Calculated properties

optB86b-vdW gives a 2 QL α-In2Se3 film (AbBcA BaCcB from bottom to top, four-coordinate sides on the outside) (εxx = εyy = +1%, atomic planes listed from the bottom, A/B/C for anions and a/b/c for cations) (remark: not checked against measurements) a valence band maximum relative to the vacuum above of -5.215 eV and a conduction band minimum relative to the vacuum above of -4.765 eV.
DFT-LDA gives 4L WSe2 in the AbA/CaC/AbA/BcB stacking sequence (registry given bottom first, anions in caps) (remark: not checked against measurements) a valence band maximum relative to the vacuum above of -5.160 eV and a conduction band minimum relative to the vacuum above of -4.145 eV.
DFT-LDA gives a 3-layer stack of BN in Ab Bc Ab stacking (registry given bottom first, anions in caps) (remark: not checked against measurements) a valence band maximum relative to the vacuum above of -6.128 eV and a conduction band minimum relative to the vacuum above of -1.901 eV.
r2SCAN+rVV10 gives bilayer SnSe2 with parallel AbC AbC stacking (registry given bottom first, anions in caps) (remark: not checked against measurements) a valence band maximum relative to the vacuum above (at 0.29 of the way from Γ to M) of -6.298 eV, a share of the valence band maximum on layer 1 from the bottom of 50 %, a share of the valence band maximum on layer 2 from the bottom of 50 %, a conduction band minimum relative to the vacuum above (at M) of -5.312 eV, a share of the conduction band minimum on layer 1 from the bottom of 50 % and a share of the conduction band minimum on layer 2 from the bottom of 50 %.
HSE06 on r2SCAN+rVV10 geometries predicts that a 5-layer stack of MoS2 in AbA BcB CbC BaB AcA stacking (registry given bottom first, anions in caps) (remark: not checked against measurements) has a valence band maximum relative to the vacuum above (at Γ) of -5.835 eV, a share of the valence band maximum on layer 1 from the bottom of 2 %, a share of the valence band maximum on layer 2 from the bottom of 12 %, a share of the valence band maximum on layer 3 from the bottom of 31 %, a share of the valence band maximum on layer 4 from the bottom of 41 % and a share of the valence band maximum on layer 5 from the bottom of 14 %.
r2SCAN+rVV10 gives 3R-stacked bilayer WS2 (AbA BcB) (εxx = εyy = -4%, atomic planes listed from the bottom, A/B/C for anions and a/b/c for cations) (remark: not checked against measurements) a valence band maximum relative to the vacuum above (at K) of -5.794 eV, a share of the valence band maximum on layer 1 from the bottom of 0.00 %, a share of the valence band maximum on layer 2 from the bottom of 100 %, a conduction band minimum relative to the vacuum above (at 0.51 of the way from Γ to K) of -4.049 eV, a share of the conduction band minimum on layer 1 from the bottom of 56 % and a share of the conduction band minimum on layer 2 from the bottom of 44 %.
rev-vdW-DF2 gives a 4-layer stack of H-MoTe2 in AbA CaC AcA CbC stacking (sites lettered from the bottom, anions in capitals) (remark: not checked against measurements) a valence band maximum relative to the vacuum above of -5.039 eV and a conduction band minimum relative to the vacuum above of -4.212 eV.
optB86b-vdW gives a stack of α-In2Se3-type In2S3 (fourfold side up), α-In2Se3-type In2S3 (fourfold side up) and α-In2Se3-type In2S3 (fourfold side down) (bottom to top) in AcBbA BaCcB CaAbC stacking (registry given bottom first, anions in caps) (remark: not checked against measurements; rough, as the gap is nearly or fully closed) a valence band maximum relative to the vacuum above of -6.132 eV and a conduction band minimum relative to the vacuum above of -6.173 eV.